Calculated properties

Within BEEF-vdW, SrIn2 (No. 194) (compare: elements) is found to have an energy of formation ΔE_f at the BEEF-vdW level of -0.441 eV/atom and a σ(ΔE_f) over the BEEF-vdW ensemble of 0.101 eV/atom. MgInN (No. 129) (compare: mixture) was studied in BEEF-vdW, where its energy of formation ΔE_f at the BEEF-vdW level equals -0.340 eV/atom, its σ(ΔE_f) over the BEEF-vdW ensemble equals 0.208 eV/atom, its ensemble uncertainty of the reaction energy for formation from the competing phases equals 34 meV per atom and its fraction of the ensemble in which it is lower in energy than the mixture of competing phases equals 21 %. MgNi2Sb (No. 225) (compare: mixture) was studied in BEEF-vdW, where its energy of formation ΔE_f at the BEEF-vdW level equals -0.218 eV/atom, its σ(ΔE_f) over the BEEF-vdW ensemble equals 0.112 eV/atom, its ensemble uncertainty of the reaction energy for formation from the competing phases equals 86 meV per atom and its fraction of the ensemble in which it is lower in energy than the mixture of competing phases equals 25 %. Cu7Al2Sn (Amm2) (compare: mixture) was studied in BEEF-vdW, where its energy of formation ΔE_f at the BEEF-vdW level equals -0.107 eV/atom, its σ(ΔE_f) over the BEEF-vdW ensemble equals 0.037 eV/atom, its ensemble uncertainty of the reaction energy for formation from the competing phases equals 30 meV per atom and its fraction of the ensemble in which it is lower in energy than the mixture of competing phases equals 12 %. Within BEEF-vdW, Mg3Pt3Ge2Sb (No. 119) (compare: mixture) is found to have an energy of formation ΔE_f at the BEEF-vdW level of -0.553 eV/atom, a σ(ΔE_f) over the BEEF-vdW ensemble of 0.138 eV/atom, an ensemble uncertainty of the reaction energy for formation from the competing phases of 52 meV per atom and a fraction of the ensemble in which it is lower in energy than the mixture of competing phases of 26 %.